Simulation summary

Task: estimate the RPBE-D3//r2SCAN+rVV10 result for Br2 on Si(100)-(2×1) where every dimer carries one OH on one atom and one H on the other, the OH always on the same side of the row (coverage 0.85 per nm², reacted: split into 2 × Br (on Si), 1 Br-Br bond opened) (remark: not checked against measurements; other products may be lower).
Answer: reactive adsorption energy from the gas (negative if exothermic) -2.57 eV

Task: estimate the rev-vdW-DF2//r2SCAN+rVV10 result for atomic F adsorbed on amorphous SiO2 with 2.1 OSiMe3 and 2.1 OH per nm² (coverage 0.69 per nm², reacted: on 1 Si, CH3 came loose from the slab, and in the surface 1 Si-C bond opened) (remark: not checked against measurements; one small patch, and a learned potential made the glass; the surface is metastable, as it has a lower form; other products may be lower).
Answer: reactive adsorption energy from the gas (negative if exothermic) -3.25 eV

Q: What does HSE06-D3//r2SCAN+rVV10 give for SiCl4 adsorbed on the clean β-Si3N4(10-10) surface (coverage 0.76 per nm², reacted: split into SiCl2 (on N) and 2 × Cl (on Si), 2 Si-Cl bonds opened) (remark: not checked against measurements; other products may be lower)?
A: The reactive adsorption energy from the gas (negative if exothermic) is -6.99 eV.

Task: estimate the ωB97M-V//r2SCAN+rVV10 result for Zr(NMe2)4 adsorbed on hydroxylated monoclinic HfO2(-111), with 2.3 terminal OH, 2.3 bridging OH and 2.3 H2O per nm² (coverage 0.76 per nm², reacted: ZrC8H26N4 (with H2 from the surface, on O)) (remark: not checked against measurements; other products may be lower).
Answer: reactive adsorption energy from the gas (negative if exothermic) -2.14 eV

Q: What does r2SCAN+rVV10 give for C2H4 on H-terminated Si0.5Ge0.5(100)-(2×1), with one H per dimer atom (coverage 0.82 per nm², reacted: C2H5 (with H from the surface, on Si)) (remark: not checked against measurements; one random arrangement of the alloy; other products may be lower)?
A: The reactive adsorption energy from the gas (negative if exothermic) is -1.64 eV.

Q: What does RPBE-D3//r2SCAN+rVV10 give for SiF4 adsorbed on amorphous Al2O3 with 7.2 F per nm² (coverage 0.90 per nm², reacted: split into SiF3 (on Al, F and O) and F (on Al), 1 Si-F bond opened) (remark: not checked against measurements; one small patch, and a learned potential made the glass; the surface is metastable, as it has a lower form; other products may be lower)?
A: The reactive adsorption energy from the gas (negative if exothermic) is -1.05 eV.

Task: estimate the r2SCAN+rVV10 result for HexSH adsorbed on bare W(110) (coverage 0.88 per nm², reacted: split into C6H13S (on W) and H (on W), 1 S-H bond opened) (remark: this method missed its lab check; other products may be lower).
Answer: reactive adsorption energy from the gas (negative if exothermic) -4.10 eV

Task: estimate the r2SCAN+rVV10 result for CF2 adsorbed on Ru(0001), with a full layer of H in fcc hollows (coverage 0.99 per nm², reacted: CHF2 (with H from the surface, on Ru)) (remark: not checked against measurements; other products may be lower).
Answer: reactive adsorption energy from the gas (negative if exothermic) -2.02 eV

Q: What does r2SCAN+rVV10 give for WCl6 adsorbed on the clean RuAl(110) surface (coverage 1.00 per nm², reacted: split into WCl4 (on Al and Ru) and 2 × Cl (on Al and Ru), 2 W-Cl bonds opened) (remark: this method missed its lab check; other products may be lower)?
A: The reactive adsorption energy from the gas (negative if exothermic) is -6.42 eV.